Calculated properties

| Crystal | Symmetry | System | Method | Result |
|---|---|---|---|---|
| Ti3Mo3Ge2Si | #157 | neutral titanium antisite on the germanium site (Ti_Ge), simulation box of 27 atoms | DFT-r2SCAN | near-Fermi-level density of states (DOS, window half-width ≈ 0.4 eV) 0.723 states/eV per atom |
| PtPdSi2 | #11 | neutral silicon vacancy (V_Si) (site 2 of 2), simulation box of 32 atoms | DFT-PBEsol | near-Fermi-level density of states (DOS, window half-width ≈ 0.4 eV) 0.232 states/eV per atom |
| VMo2NbSe8 | P-6m2 | neutral H interstitial, 36-atom cell | DFT-PBEsol | near-Fermi-level density of states (DOS, window half-width ≈ 0.4 eV) 0.347 states/eV per atom; DOS spin polarization near E_F -1.76 %; net spin magnetic moment per cell 1.365 Bohr magnetons; max. atomic spin moment m_s 0.622 Bohr magnetons |
| Y4BiTe3 | #139 | neutral yttrium vacancy (V_Y) (next to 1 Bi and 5 Te), simulation box of 40 atoms | DFT-r2SCAN | near-Fermi-level density of states (DOS, window half-width ≈ 0.4 eV) 0.465 states/eV per atom |
| MnIr3 | #139 | neutral iridium vacancy (V_Ir) (site 2 of 2), simulation box of 32 atoms | SOGGA | near-Fermi-level density of states (DOS, window half-width ≈ 0.4 eV) 0.954 states/eV per atom; net spin magnetic moment per cell 0.001 Bohr magnetons; max. atomic spin moment m_s 2.923 Bohr magnetons |
| L10 NiFe | #123 | germanium-for-nickel substitution (Ge_Ni), 12.5% Ge-doped | DFT-PBEsol | near-Fermi-level density of states (DOS, window half-width ≈ 0.4 eV) 0.851 states/eV per atom; DOS spin polarization near E_F -29.51 %; net spin magnetic moment per cell 23.43 Bohr magnetons; max. atomic spin moment m_s 2.473 Bohr magnetons |
| BaSrPdAl | R3m | Ni substituting for Al, 1 in 7 | DFT-HSE06 | near-Fermi-level density of states (DOS, window half-width ≈ 0.4 eV) 0.719 states/eV per atom |
| NbSe2 | #187 | lanthanum-for-niobium substitution (La_Nb) (site 1 of 3), 1 of 12 replaced | OFR2 | near-Fermi-level density of states (DOS, window half-width ≈ 0.4 eV) 0.728 states/eV per atom |
| Sr6NbO8 | #139 | nitrogen-for-oxygen substitution (N_O) (6-fold site), 1 of 16 replaced | DFT-r2SCAN | near-Fermi-level density of states (DOS, window half-width ≈ 0.4 eV) 0.417 states/eV per atom |
| SrAu4Sb | F-43m | - | LAK | near-Fermi-level density of states (DOS, window half-width ≈ 0.4 eV) 0.337 states/eV per atom |
| Ti | P6/mmm | Pt substituting for Ti (14-fold site), 1 in 36 | HSE12 | near-Fermi-level density of states (DOS, window half-width ≈ 0.4 eV) 0.495 states/eV per atom |
| ScPtPd2 | #123 | neutral scandium vacancy (V_Sc), simulation box of 32 atoms | DFT-HSE06 | near-Fermi-level density of states (DOS, window half-width ≈ 0.4 eV) 0.575 states/eV per atom |
| Sc3Cu2Zn3 | #189 | gallium-for-zinc substitution (Ga_Zn), 1 of 9 replaced | DFT-PBEsol | near-Fermi-level density of states (DOS, window half-width ≈ 0.4 eV) 0.783 states/eV per atom |
| SrPd4Ag | #216 | neutral palladium vacancy (V_Pd), simulation box of 24 atoms | DFT-HSE06 | near-Fermi-level density of states (DOS, window half-width ≈ 0.4 eV) 0.491 states/eV per atom |
| 211 MAX phase Ta2AlC | - | silicon-for-carbon substitution (Si_C), 1 of 8 replaced | OFR2 | near-Fermi-level density of states (DOS, window half-width ≈ 0.4 eV) 0.340 states/eV per atom |
| Sc6Al2O | #225 | - | DFT-r2SCAN | near-Fermi-level density of states (DOS, window half-width ≈ 0.4 eV) 0.952 states/eV per atom |